Calculations on Al4 Mn8 Ta1 Ti3 in Pm3̄m with PBEsol yield a magnetic moment of 0.68 μB per atom.

With PBEsol, we obtain for a neutral vacancy on the Pt sublattice in F9 Pd1 Pt2 in P321 (36-atom cell) (remark: doubtful: a missing or small moment may come from starting with too little spin, or none) a D(E) averaged from about 0.4 eV below to about 0.4 eV above E_F of 0.534 states/eV per atom.

With r2SCAN+D3(BJ)-ATM, we obtain for Rh2Pt7 in P-31m a D(E) averaged from about 0.4 eV below to about 0.4 eV above E_F of 1.515 states/eV per atom.

With PBEsol, we obtain for H6 Li1 Na2 Rh1 in Fm3̄m a unit-cell parameter a of 7.190 Å, a calculated density of 2.893 g/cc, an average nearest-neighbor distance of 1.860 Å and an average distance between Na and its 12 nearest neighbours of 2.546 Å.

With r²SCAN, we obtain for Ti2MnRh2AuAl2 in P-4m2 a mean atomic volume of 14.2 A^3/atom.

With HISS, we obtain for As1 Rh1 Ti1 in Pnma (remark: doubtful: the average over energy may be far from the value at the Fermi level itself, and can even change the other way) a D(E) averaged from about 0.4 eV below to about 0.4 eV above E_F of 0.196 states/eV per atom.

With LDA, we obtain for a slab model of the (112̄0) surface of Co1 Fe6 (about 10 Å thick ({321} on the underlying cubic axes), with Al for the outermost Fe) a magnetic moment of 1.84 μB per atom.

Calculations on hexagonal Laves phase LuRe₂(101̄0) (4.6 Å film) with HSEsol (remark: doubtful: it includes the strain energy of another functional's geometry) yield a surface energy of 2.71 J/m2.

With HSEsol, we obtain for Hf8Co4Sn3Sb in Cm a computed E_gap of 0.00 eV.

Calculations on C1 Nb6 S7 in Pm (far pair) with r²SCAN (remark: doubtful) yield a pair interaction energy (negative = attractive) of -0.117 eV.

With HSE06, we obtain for F1 Pr1 S1(100) in P4/nmm (5.8 Å film) a computed E_gap of 2.55 eV. Measurements on bulk F1 Pr1 S1 (tetragonal, PbFCl type, P4/nmm) find an optical gap of 2.6 eV (diffuse reflectance).

With r²SCAN, we obtain for the (110) surface of MgScNiCu in F-43m (6.6 Å film) an average nearest-neighbor distance of 2.604 Å, a z_max − z_min of the slab's atomic positions of 4.562 Å and a shortest interatomic distance d_min of 2.494 Å.

With r2SCAN+SOC, we obtain for the (111) surface of UIr3 in Pm-3m (6.9 Å film) a work function of 4.27 eV.

Calculations on a free-standing 2D crystal of O3 Pd1 Te1 in P2₁/m (2 layers) with rVV10 yield an electron affinity (EA) of 3.89 eV.

Calculations on P substituting for B (site 2 of 3) in Mg2Al3B10 in P6/mmm (10% P) with r²SCAN yield a unit-cell parameter a of 3.043 Å, a c-axis lattice parameter of 18.03 Å, a mean dopant-site bond length (CN = 3) of 1.894 Å and a change in average atomic volume of 9.620 %.

Calculations on substitutional Ni on the Ti site (6-fold site) in ε-TiO (1 in 18) with HSE06 yield a substitutional energy of 3.49 eV.

Calculations on ordered Na₀.₅Li₀.₅BeAs(112̄0) in P3̄m1 (7.6 Å film) with HSE06 yield a computed E_gap of 1.98 eV.

Calculations on the (110) surface of HfAuCuZn in F-43m (6.7 Å film) with LDA yield a computed E_gap of 0.00 eV.

With LDA, we obtain for As1 Bi1 Hg1(112̄0) in P3m1 (10.2 Å film) an electron affinity (EA) of 4.20 eV.

Calculations on Bi2 O6 W1 in C2/m with HSE06 yield a computed E_gap of 3.00 eV.

Calculations on substitutional Cd on the Pd site in Ag1 Pd6 Pt1 in Fm3̄m (1 in 24) with OFR2 yield a D(E) averaged from about 0.4 eV below to about 0.4 eV above E_F of 1.273 states/eV per atom.

With optB86b-vdW, we obtain for the (010) surface of RuSn4 in Ccce (11.8 Å film) a D(E) averaged from about 0.2 eV below to about 0.2 eV above E_F of 0.733 states/eV per atom.

With LDA, we obtain for ordered BiSe₀.₅S₁.₅ in Cm (remark: doubtful: it includes the strain energy of another functional's geometry) an enthalpy of mixing ΔH_mix from the C2/m end members BiSe₂ and BiS₂ of 1.218 meV/atom.

With PBEsol+D3(BJ), we obtain for a neutral As interstitial in CuGeAsTe in R3m (28-atom cell) a D(E) averaged from about 0.4 eV below to about 0.4 eV above E_F of 0.383 states/eV per atom.

Calculations on a neutral As antisite on the P site in As4 P3 S1 Y8 in R3̄m (32-atom cell) with PBEsol yield a D(E) averaged from about 0.4 eV below to about 0.4 eV above E_F of 0.174 states/eV per atom.

Calculations on the (100) surface of La2STe2 in Cmc21 (9.0 Å film) with rev-vdW-DF2 yield a computed E_gap of 1.13 eV.

Calculations on Nb4 Pt1(110) in C2/m (13.0 Å film) with TASK yield a work function of 3.68 eV.

With HSE06, we obtain for Co2 Ni3(110) in I4/mmm (6.9 Å film) a work function of 4.36 eV.

Calculations on a neutral Hg self-interstitial in Cd4 Hg2 S3 Se3 in Pmm2 (24-atom cell) with r2SCAN+D3(BJ)-ATM yield a computed energy separation between the highest filled and lowest empty states of 0.000 eV.

Calculations on a neutral vacancy on the Mo sublattice (site 1 of 2) in Cr3 Mo2 N4 Ta3 in P4mm (48-atom cell, from the pure elements) with PET-OMat-S (machine-learned potential) yield a defect formation enthalpy ΔH_f of 2.73 eV.

Calculations on Po substituting for Te (site 2 of 2) in Sn6S2SeTe3 in C2/m (1 in 9) with HSE06 (remark: doubtful: it includes the strain energy of another functional's geometry) yield a substitutional energy of 0.32 eV.

With PBEsol, we obtain for C4 Fe1 Hg1 N4 S4 in I4̄ a unit-cell parameter a of 11.08 Å and a c-axis lattice parameter of 4.722 Å.